Calculated properties

Kr in P63/mmc by PBEsol+D3(BJ) → volume 45.6 Å³/atom
intermetallic CsHg in #2 by HISS+SOC → volume 49.9 Å³/atom
intermetallic TiWPt$_{2}$Al$_{4}$ in #25 by GGA-PBEsol → volume 15.0 Å³/atom
Pt3Co2 in Cmmm by GGA-PBEsol → volume 13.4 Å³/atom
intermetallic Ti$_{3}$Mo$_{5}$ in #44 by PET-OMAD-S (machine-learned potential) → volume 15.3 Å³/atom
HfSbS$_{4}$ in #12 by r²SCAN+D3(BJ) → volume 23.1 Å³/atom
NbWMn2 in Fm-3m by r²SCAN → volume 13.7 Å³/atom
Ba2Mo2NO5 in P4/mmm by HSE → volume 12.9 Å³/atom
Zr3W3C5 in Cm by r²SCAN → volume 12.6 Å³/atom
scandium sulfide (Sc$_{2}$S$_{3}$) in #70 by GGA-PBEsol → volume 20.5 Å³/atom
intermetallic Ti$_{5}$Ta$_{4}$Co in #123 by EAM (force field) (remark: doubtful: it relaxed to a cell whose proportions differ from the given one's by over 8%) → volume 17.2 Å³/atom
ZrTiAg8 in C2/m by GGA-PBEsol → volume 17.0 Å³/atom